Calculated properties

Within hybrid DFT (HSE06), Ba<sub>2</sub>Sr<sub>3</sub>Sb<sub>4</sub> [P2<sub>1</sub>/c, No. 14] is found to have a calculated minimum direct energy gap of 0.89 eV, a calculated band gap with SOC of 0.74 eV and a calculated minimum vertical band gap in the presence of SOC of 0.85 eV.
Within DFT (r2SCAN), Li<sub>2</sub>PbMgCl<sub>6</sub> [R3, No. 146] is found to have an effective mass of electrons of 1.20 mₑ.
C10H12CoN2O6S [C2/c] was studied in r2SCAN+rVV10, where its calculated electronic band gap equals 1.92 eV.
SrIrSn [C2/m, No. 12] was studied in DFT (r2SCAN), where its real part of the dielectric function at 633 nm equals 1.9 and its imaginary permittivity ε″ at 633 nm equals 18.